Calculated properties

Task: estimate the result of a mean-field microkinetic model on RPBE//rev-vdW-DF2 (worse than guessing on published processes) for thermal ALD of NiAl on Al/Ni-terminated NiAl(110) from Ni(iPr-amd)2, then AlH3(N(CH3)3) (doses: 10 Pa for 2 s then 100 Pa for 10 s, with 5 s purges, iPr-amd: N,N'-diisopropylacetamidinate) (remark: this model missed its lab check; the precursor already loosens a ligand as it lands; the model has no sink for the precursor's carbon, so any that stays limits growth; the cycles deposit an excess of the co-reactant's metal; the co-reactant alone keeps depositing its own metal).
Answer: net Al growth per cycle (400 °C) 1.1e+07 atoms/nm² and net Ni growth per cycle (400 °C) 0.00 atoms/nm²